DFT results

At the r2SCAN meta-GGA level, Al$_\text{Ge}$ in MgPt$_7$Ge$_2$Bi$_2$ [Fmmm] (1 out of 4) shows a substitution energy E$_{sub}$ of -0.22 eV.
At the HSE06 hybrid DFT level, a vanadium dopant on a Mo site (next to 2 Mo, 6 Si and 4 Ta) in TiMo$_2$TaSi$_4$ [Pmm2] (1 out of 8) (remark: doubtful: it includes the strain energy of another functional's geometry) shows a substitution energy E$_{sub}$ of -0.38 eV.
At the DFT-LDA level, As$_\text{N}$ (site 1 of 3) in In$_2$NP [P3m1] (1 out of 9) (remark: doubtful: it includes the strain energy of another functional's geometry) shows a substitution energy E$_{sub}$ of -0.21 eV.
According to HSE06 hybrid DFT, Mg$_\text{In}$ (site 4 of 4) in In$_4$Ga$_2$N$_3$As$_3$ [P3m1] (1 out of 16) (remark: doubtful: it includes the strain energy of another functional's geometry) has a substitution energy E$_{sub}$ of -1.16 eV.
At the OFR2 level, Hf$_\text{Sc}$ in ScCuZrSe$_4$ [Imma] (1 out of 4) (remark: doubtful: it includes the strain energy of another functional's geometry) shows a substitution energy E$_{sub}$ of 0.79 eV.
At the DFT (PBEsol) level, N$_\text{O}$ (next to 2 Al and 1 As) in AlAsO$_4$ [Cmmm] (1 out of 32) shows a substitution energy E$_{sub}$ of 4.79 eV.
At the rev-vdW-DF2 level, Pt$_\text{Ti}$ (8-fold site) in Ti$_5$Ge$_3$ [P6$_3$/mcm] (1 out of 20) (remark: doubtful: it includes the strain energy of another functional's geometry) shows a substitution energy E$_{sub}$ of 0.87 eV.
According to SOGGA, Bi$_\text{Mo}$ (3-fold site) in MoReS$_3$Te [Pm] (1 out of 4) (remark: doubtful: it includes the strain energy of another functional's geometry) has a substitution energy E$_{sub}$ of 3.89 eV.
At the r2SCAN+SOC level, Se$_\text{Sb}$ in AuSnSb [P2$_1$3] (1 out of 8) (remark: doubtful: it includes the strain energy of another functional's geometry) shows a substitution energy E$_{sub}$ of -0.28 eV.
According to r2SCAN+rVV10, Sn$_\text{Sb}$ (site 4 of 5) in Ga$_3$Al$_3$PSb$_5$ [Pmm2] (1 out of 10) has a substitution energy E$_{sub}$ of 0.98 eV.
According to DFT (PBEsol), Cu$_\text{Co}$ in V$_3$Co [Pm-3n] (1 out of 8) has a substitution energy E$_{sub}$ of 1.07 eV.
According to HSE06 hybrid DFT, Na$_\text{Pt}$ in PtTe [R-3m] (1 out of 14) (remark: doubtful: it includes the strain energy of another functional's geometry) has a substitution energy E$_{sub}$ of 1.89 eV.
At the HSE06 hybrid DFT level, Li$_\text{Hg}$ in Cd$_3$HgS$_2$Se$_2$ [R3m] (1 out of 4) shows a substitution energy E$_{sub}$ of -0.49 eV.
According to PET-OMAD-S (machine-learned potential), Nb$_\text{Ti}$ (site 3 of 3) in TiWCN [P3] (1 out of 9) has a substitution energy E$_{sub}$ of 0.42 eV.
At the DFT (PBEsol) level, Ca$_\text{Co}$ in Heusler MnCo$_2$Si (1 out of 16) shows a substitution energy E$_{sub}$ of 4.09 eV.
According to MACE-MPA-0 (machine-learned potential), Zn$_\text{Al}$ in Ir$_3$RhAl$_4$ [I4/mmm] (1 out of 16) has a substitution energy E$_{sub}$ of 1.18 eV.
According to TM, Ti$_\text{Hf}$ in Hf$_4$Co$_7$Ge$_6$ [Im-3m] (1 out of 8) (remark: doubtful: it includes the strain energy of another functional's geometry) has a substitution energy E$_{sub}$ of 0.43 eV.
According to DFT (PBEsol), Te$_\text{S}$ (6-fold site) in BaMg$_2$S$_3$ [Immm] (1 out of 27) has a substitution energy E$_{sub}$ of 1.40 eV.
At the SOGGA level, C$_\text{N}$ (next to 4 Sc and 2 Y) in Y$_2$Sc$_3$InN$_6$ [P2/m] (1 out of 12) (remark: doubtful: it includes the strain energy of another functional's geometry) shows a substitution energy E$_{sub}$ of 4.06 eV.
According to DFT (PBEsol), Al$_\text{Ni}$ (site 1 of 2) in CoPt$_3$Ni$_2$Si$_6$ [P4mm] (1 out of 8) has a substitution energy E$_{sub}$ of 2.20 eV.
According to HSE06 hybrid DFT, Ga$_\text{Zn}$ in La$_6$Ru$_2$Zn [C2/m] (1 out of 4) (remark: doubtful: it includes the strain energy of another functional's geometry) has a substitution energy E$_{sub}$ of -0.57 eV.
At the DFT (PBEsol) level, Sb$_\text{Pd}$ in PdNiGe [P4/nmm] (1 out of 8) shows a substitution energy E$_{sub}$ of 3.07 eV.
According to PET-OMat-S (machine-learned potential), Pb$_\text{Ti}$ in AlB2-type TiB$_2$ [P6/mmm] (1 out of 8) has a substitution energy E$_{sub}$ of 9.32 eV.
At the SevenNet-l3i5 (machine-learned potential) level, W$_\text{Mo}$ (next to 12 Al) in TiMo$_2$Al$_8$ [Cm] (1 out of 10) (remark: doubtful: it relaxed to a cell whose proportions differ from the given one's by over 8%) shows a substitution energy E$_{sub}$ of 0.52 eV.
According to SevenNet-l3i5 (machine-learned potential), Sc$_\text{Yb}$ (20-fold site) in YbCuAl$_2$ [C2/m] (1 out of 9) has a substitution energy E$_{sub}$ of 0.16 eV.
At the MACE-MPA-0 (machine-learned potential) level, Al substituting for Sn in TiPt6Sn [P4/mmm] (1 in 4) shows a substitution energy E$_{sub}$ of -1.25 eV.
At the DFT-LDA level, Cd$_\text{Bi}$ (next to 3 Bi) in Bi$_3$Te$_2$S [P-3m1] (1 out of 18) (remark: doubtful: it includes the strain energy of another functional's geometry) shows a substitution energy E$_{sub}$ of 0.89 eV.
At the PET-MAD-S 1.6 (machine-learned potential) level, Zr substituting for Y in CrB-type YSi [Cmcm] (1 in 16) shows a substitution energy E$_{sub}$ of 0.29 eV.
According to AM05, Br substituting for Sn in alpha-Sn [Fd-3m] (1 in 32) (remark: doubtful: it includes the strain energy of another functional's geometry) has a substitution energy E$_{sub}$ of 0.81 eV.
At the r2SCAN meta-GGA level, Bi substituting for Te (site 3 of 4) in TaMo3S4Te4 [Pm] (1 in 8) (remark: doubtful: it includes the strain energy of another functional's geometry) shows a substitution energy E$_{sub}$ of 1.15 eV.
At the PET-OMat-S (machine-learned potential) level, S$_\text{As}$ in BaMgAsH [P3m1] (1 out of 9) shows a substitution energy E$_{sub}$ of -0.67 eV.
According to PET-OMAD-S (machine-learned potential), Bi$_\text{W}$ (site 2 of 2) in WN [P6$_3$mc] (1 out of 16) has a substitution energy E$_{sub}$ of 5.73 eV.